the aqueous cleavage of the Si-O bond of SiF2-O in the ring SiF2O(SiH2O) (a cluster model of strained SiO2) by F⁻, 3 further explicit waters, etchant at 1 mol/L, associative path
functional: B3LYP-D4/C-PCM
remark: this method missed its lab check; rough, as its top isn't a saddle
ΔG(lower → upper point) at T = 25 °C using the barrier-determining pair from ωB97M-V: 37.6 kJ mol⁻¹